Computed values

We ran HSE06-D3//r²SCAN+rVV10 on SiMe3Cl adsorbed on fluorinated α-Al2O3(1-102), with 8.2 terminal F and 8.2 bridging F per nm² (coverage 0.82 per nm², intact) (remark: not checked against measurements; the surface is metastable, as it has a lower form; a bond of the surface opens) and found that its adsorption energy (negative if bound) is -1.20 eV.

When CF2 on the (0001) face of α-quartz SiO2 with 9.7 F per nm² (coverage 0.70 per nm², intact) is calculated with r²SCAN+rVV10 (remark: not checked against measurements; at best metastable, as a reacted form is lower in r2SCAN+rVV10), the adsorption energy (negative if bound) is -0.25 eV.